Simulation summary

According to r²SCAN on HSE06 geometries, a complex of Ge at the Al position and the H interstitial in aluminum nitride (AlN) (charge -1, spin 1/2, about Cs symmetry, nucleus: N with 3 Al at 1.85 to 1.89 Å and 1 Ge at 2.01 Å, 2.01 Å from the atom with the most spin, mean of 2 alike) (remark: this charge is never the stable one; in a test radical the isotropic part was over 25% off the all-electron value) has an isotropic part of the nitrogen-14 hyperfine tensor of 40.9 MHz and a ¹⁴N dipolar HFCC A_dip (A∥ = A_iso + 2A_dip) of 4.57 MHz.